| crystal | space group | system | functional | remark | result |
|---|---|---|---|---|---|
| gas-phase dissociative ionization e⁻ + AlMeI2 → AlI2 + CH3⁺ + 2 e⁻ | - | - | PBE0-D3(BJ)//ωB97X-D3(BJ) | not checked against measurements | thermochemical threshold energy at 0 K 13.26 eV |
| a-Al₂O₃ with an OH site density of 7.2 sites/nm² | - | reaction iPrOH → OiPr* + H* (by O-H scission; iPrOH = isopropanol), 1.11 nm² supercell | optB88-vdW//r2SCAN+rVV10 | not checked against measurements; one patch of a glass that a learned potential made; the product is barely a minimum; the slab has a lower form | reaction energy (from the separated reactants to the adsorbed products) -0.69 eV |
| rutile TiO₂ supercell (8 formula units) with 1 Al and 1 Ta substituting for Ti atoms | - | epitaxial (001) film at a biaxial strain of 0%, most stable of the arrangements tested, Cm phase | r2SCAN+rVV10 | not checked against measurements | effective coordination number of Al 6; largest displacement of Al from its ideal site 0.01 Å; mean bond length of Ta 1.975 Å; shortest bond of Ta 1.954 Å; effective coordination number of Ta 6; largest displacement of Ta from its ideal site 0.04 Å |
| [Ru(NH₃)₃(H₂O)₃]²⁺(aq) | - | singlet octahedral complex | ωB97M-V/SMD//B3LYP-D4 with no outer waters | - | HOMO energy -7.830 eV; LUMO energy (may be a diffuse state) 0.447 eV; continuum solvation energy -841.2 kJ/mol; dipole moment (about the center of mass) 1.89 D |
| TaCp(CO) adsorbed on Al-terminated Al3Ta(110) | - | - | rev-vdW-DF2 | - | longest C-C bond length within the adsorbate 1.43 Å; C-O bond length within the adsorbate 1.36 Å |
| amorphous 2:1:3 indium-gallium-zinc oxide | - | In atom (neighbours O at 2.11, 2.13, 2.18, 2.22, 2.27 and 2.36 Å; nearest metal In at 3.07 Å; 4.39 Å from the defect) at an O vacancy holding one H (charge 0; as H on metal; the missing O was bonded to 2 In, 1 Ga and 1 Zn; nearest metals In at 1.7 Å, In at 1.8 Å, Ga at 2.5 Å, Zn at 2.6 Å and Zn at 3.2 Å) | HSE06 on r2SCAN geometries | not checked against measurements; a learned potential made the glass; this method's Ga and In couplings were 30 to 70% too small in two measured radicals; the isotropic part lacks core polarization; this form is never the stable one in HSE06 | isotropic ¹¹⁵In hyperfine coupling -24.0 MHz; principal ¹¹⁵In hyperfine value (smallest in size) -23.4 MHz; principal ¹¹⁵In hyperfine value (middle in size) -24.0 MHz; principal ¹¹⁵In hyperfine value (largest in size) -24.5 MHz |
| AlClF adsorbed on Al/Co-terminated CoAl(110) | - | - | optB88-vdW//rev-vdW-DF2 | the same calculation in rev-vdW-DF2 missed its lab check | formation energy (against Al(s), HCl(g), HF(g) and H2(g)) -4.21 eV |
| gas-phase reaction BBr3 + H2O → BBr2(OH) + HBr | - | - | r2SCAN-D4//PBE0-D3(BJ) | not checked against measurements; the barrier from the reactants' complex may be much higher | activation enthalpy at 298 K (one step, from separated reactants) 13.5 kJ/mol |
| a-Ta₂O₅ with an OH site density of 4.7 sites/nm² | - | reaction [C4H9O3P]H* + HfCl4 → [C4H9O3P]HfCl3* + HCl at a full inhibitor layer of butylphosphonic acid (bound by BuPO3H2 + OH* → PC4H10O3* + H2O; 4.7 per nm²), less one molecule per cell,, surface cell area 1.27 nm², p = 10 Pa | transition-state theory on r2SCAN+rVV10 | not checked against measurements; a chelated product may be lower; from a constrained structure, not a true saddle; one patch of a glass that a learned potential made; the products lie above the transition state; the reference layer relaxed to a lower form; the slab has a lower form; with estimated vibrations | log10 of the net rate per site in s⁻¹, ignoring competing reactions (150 °C) 0.3; log10 of the net rate per site in s⁻¹, ignoring competing reactions (250 °C) 3.2; log10 of the net rate per site in s⁻¹, ignoring competing reactions (350 °C) 4.0 |
| clean Co(0001) | - | C atom (bonded to H and 2 C, and to 2 Co of the surface) of intact adsorbed acetylacetone (enol), coverage 1.19 × 10¹⁴ cm⁻² | r2SCAN ΔSCF on r2SCAN+rVV10 geometries | not checked against measurements | core-level C 1s binding-energy shift (relative to C bonded to H and 2 C in gaseous Hacac, after adding the adsorbate-free surface's work function) -0.61 eV; initial-state part of the C 1s shift (relative to C bonded to H and 2 C in gaseous Hacac, after adding the adsorbate-free surface's work function) 2.40 eV; final-state (screening) part of the C 1s shift (relative to C bonded to H and 2 C in gaseous Hacac, after adding the adsorbate-free surface's work function) -3.01 eV |
| zinc blende GaAs | F4̄3m | Si-for-Ga substitution next to an O-for-As substitution (SiGa–OAs), charge +2, atom: Si with 1 O at 1.63 Å and 3 As at 2.40 to 2.48 Å, part of the defect | r²SCAN | - | Bader charge of Si (ground state) 1.81 e |
| gaseous CoMe(CO)4 | - | name: tetracarbonyl(methyl)cobalt | ωB97X-D3(BJ) | - | zero-point energy 1.933 eV |
| N-site Ge substitutional in a freestanding hexagonal BN sheet | - | - | HSE | depends on the cell's size; a lower bound, as the guest's own compounds aren't counted; not checked against measurements | formation energy when neutral (B-rich, with Ge from diamond-structure Ge) 5.28 eV; formation energy when neutral (N-rich, with Ge from diamond-structure Ge) 7.95 eV |
| dissociation of adsorbed CH₂CH₂OH into adsorbed CH₂CHOH and H on W(110) | - | - | RPBE//rev-vdW-DF2 | not checked against measurements | reaction energy (each species adsorbed separately) -0.47 eV |
| SF₆/C54-TiSi₂(001), clean surface | - | coverage 0.64 per nm², reacted: split into SF3 (on Si) and 3 × F (on Ti), 3 S-F bonds opened | r2SCAN+rVV10 | not checked against measurements; the thin slab distorts; the surface is metastable, as it has a lower form | reactive adsorption energy from the gas (negative if exothermic) -6.80 eV |
| dissociation of adsorbed SiH₄ to adsorbed SiH₃ and H on Ru(0001) with 1.9 preadsorbed acetylacetonate ligands per nm² | - | 1.59 nm² cell, acac: acetylacetonate | harmonic transition-state theory on RPBE//rev-vdW-DF2 | a bond is so stretched that an adsorbate may be little more than its pieces; may be too fast, as any rise to the separated fragments isn't counted | log10 of the backward rate constant in s⁻¹ (300 °C, per site at unit coverages) 10.0 |
| AlN(10-10), with one F on each top Al and one H on each top N | - | band of the bend of NH bonded to three Al (12 modes per cell), cell area 0.9 nm² | r2SCAN+rVV10 | not checked against measurements | infrared intensity (per cell, field normal to the surface) 41 km/mol |
| low-density amorphous InGaZnO₄ (4.75 g/cm³) | - | O atom (bonded to 1 In and 3 Ga; 3.70 Å from the defect) at an O vacancy (charge +2; the missing O was bonded to 1 In, 1 Ga and 2 Zn; nearest metals Zn at 2.0 Å, Ga at 2.1 Å, Zn at 2.1 Å, In at 2.9 Å and Zn at 3.1 Å) | r²SCAN | such values missed their lab check; a learned potential made the glass | quadrupole coupling C_Q of ¹⁷O 3.02 MHz; field-gradient asymmetry η 0.21 |
| interstitial La in amorphous TiO₂ | - | q = +3, mean over supercells | r²SCAN | a learned potential made the glass | Bader charge of La (at the transition state of migration) 2.17 e; net spin moment (at the transition state of migration) 0 μB; distance from La to its nearest atom (at the transition state of migration) 2.19 Å; strain energy of the glass (at the transition state of migration) 5.79 eV |
| gaseous CFI | - | name: fluoroiodomethylene | ωB97X-D3(BJ) | - | zero-point energy 0.133 eV |
| YRh₂Si₂ | I4/mmm | - | HSE | not checked against measurements | product ρλ of resistivity and mean free path (constant mean free path, along a) 20.5 ×10⁻¹⁶ Ω m²; product ρλ of resistivity and mean free path (constant mean free path, along c) 11.7 ×10⁻¹⁶ Ω m²; product ρλ of resistivity and mean free path (constant mean free path, averaged over directions) 16.4 ×10⁻¹⁶ Ω m² |
| clean Mo(110) surface after uptake of 7.2 S atoms/nm² | - | 0.84 nm² surface cell | rev-vdW-DF2//r2SCAN+rVV10 | r2SCAN+rVV10 missed its lab check on level shifts | work function 5.23 eV; change in work function from the unmodified surface 0.45 eV |
| the gas-phase reaction AlHBr2 → AlBr + HBr | - | - | ωB97M(2)//PBE0-D3(BJ) | the same calculation in ωB97M-V missed its lab check | reaction enthalpy at 298 K 205.7 kJ/mol |
| CH₂CH_ad → CH₂_ad + CH_ad on ZrSi₂(021) (Si-term., c < a < b) | - | - | harmonic transition-state theory on RPBE//rev-vdW-DF2 | - | log10 of the forward rate constant in s⁻¹ (200 °C) 2.4; log10 of the forward rate constant in s⁻¹ (300 °C) 4.3; log10 of the forward rate constant in s⁻¹ (400 °C) 5.6; log10 of the backward rate constant in s⁻¹ (300 °C, per site at unit coverages) 2.5 |
| gaseous [MgBr2]2 | - | name: magnesium dibromide dimer | ωB97X-D3(BJ) | - | Hirshfeld charge on each Mg atom 0.50 e; least positive Hirshfeld charge on one Br atom -0.34 e; most positive Hirshfeld charge on one Br atom -0.15 e |
| gas-phase dissociation MoCp2Br → MoCpBr + Cp | - | - | B2GP-PLYP-D3(BJ)//ωB97X-D3(BJ) | not checked against measurements | bond dissociation energy at 0 K 3.93 eV |
| bixbyite In2O3 | Ia-3 | interstitial N, charge 0, C1 symmetry, local vibrational mode: the highest of 3, mainly a stretch of O-N | r²SCAN | its lab check passed, but had no case like this | isotope shift of the harmonic wavenumber (¹⁵N in place of ¹⁴N at the defect's N) -19.3 cm-1; isotope shift of the harmonic wavenumber (¹⁸O in place of ¹⁶O at an O 1.35 Å from the defect's N) -32.4 cm-1 |
| HfZrO4 | Pc | Si on Hf's site, polar orthorhombic phase, Hf and Zr in alternate (001) planes, charge 0, atom: O with 1 Si at 1.71 Å, 2 Zr at 2.17 to 2.37 Å and 1 Hf at 2.22 Å, 1.7 Å from the defect | PBEsol ΔSCF on r2SCAN geometries | such values missed their lab check | core-level O 1s binding-energy shift (relative to the same site in the perfect crystal) 1.55 eV; core-level O 1s binding-energy shift (relative to the mean over O's sites in the perfect crystal) 1.33 eV |
| C | Fd-3m | F on C's site, charge -1, 2 unpaired electrons, no free-carrier scattering | HSE06 (partly with r2SCAN force constants) + T-matrix and Boltzmann transport | the same calculation in r2SCAN missed its lab check on dopants that give free carriers; leaves out scattering by the defect's spin or reorientation; from a small supercell, whose images affect the defect strongly | lattice thermal conductivity at 300 K (1e17 defects/cm³) 2600 W/(m K); lattice thermal conductivity at 300 K (1e18 defects/cm³) 2440 W/(m K); lattice thermal conductivity at 300 K (1e19 defects/cm³) 1700 W/(m K); lattice thermal conductivity at 300 K (1e20 defects/cm³) 668 W/(m K); lattice thermal conductivity at 300 K (1e21 defects/cm³) 235 W/(m K) |
| clean Ir(111) | - | Cl atom (bonded to 3 Ir of the surface; one of 2 alike) of reacted Cl2 (split into 2 × Cl (on Ir)), coverage 0.98 × 10¹⁴ cm⁻² | PBEsol ΔSCF on r2SCAN+rVV10 geometries | other products may be lower | core-level Cl 2p3/2 binding energy (from the Fermi level, calibrated to one measured line) 198.92 eV |
| wurtzite GaN with 4.17% Li and 8.33% Si on the cation sublattice | - | fully relaxed Ga₄₂Si₄Li₂N₄₈ supercell, one special quasi-random structure | r2SCAN+rVV10 | - | mean Bader charge of Ga 1.67 e; mean Bader charge of Si 3.15 e; mean Bader charge of Li 0.87 e; mean Bader charge of N -1.76 e |
| a 6-atom Ru cluster on bare CoSi2(111), ending in a Si-Co-Si trilayer | - | lowest form found, unreacted with the surface | r2SCAN+rVV10 | this method missed its lab check; the flat form isn't level | binding energy per atom against isolated adatoms (positive if bound) -0.67 eV; energy to detach one atom as an isolated adatom -0.75 eV; energy per atom relative to the bulk metal 0.40 eV; binding energy per atom against free atoms (positive if bound) 6.27 eV |